First-principles data

We ran HSE06 on an H interstitial defect near the Al2O3–GaN(0001) interface (in GaN, 1.3 Å from the Ga-face GaN(0001)/Al2O3 interface (no. 1), bonded to 1 N for q = +1 and 1 Ga for q = -1) (remark: one site in one model) and found that its net spin moment, q = +1 is 0.00 μ_B, its minimum bond length at the H atom (H–N bond), charge state +1 is 1.012 angstrom and its q_IAO(H), charge state +1 is 0.24 e.
When tetragonal HfO2:Sn (P42/nmc, Sn at 12.5% of cations) (unstressed, disorder represented by a single Hf28Sn4O64 quasirandom cell) is calculated with LDA (remark: the same calculation in r2SCAN+rVV10 missed its lab check; the tetragonal cell is distorted, and is tetragonal only on average), the energy relative to the polar orthorhombic Pca2_1 phase is 57.3 meV per formula unit.
When H in place of O at the 180° domain wall on (010) in polar orthorhombic (Pca21) HfO2 (with the tetragonal pattern kept and the polar layers in register, charge +1, defect at (0.25, 0.75, 0.25) of the non-polar parent's cell, 3-fold O site, one defect per 53 Å² of wall, wall moving with oxygen staying in its cation tetrahedron) is calculated with LDA on r2SCAN+rVV10 geometries (remark: not checked against measurements), the intrinsic domain-wall motion barrier (no defect) for the same wall area is 0.191 eV.
We ran r2SCAN with semicore states on an O atom (bonded to 1 In and 2 Ga at 1.92 to 2.09 Å) in amorphous indium gallium oxide with an atomic In:Ga ratio of 1:2 (quenched, defect-free, sample ID 1) (remark: such values missed their lab check; a learned potential made the glass) and found that its ¹⁷O quadrupolar coupling constant C_Q is 3.77 MHz.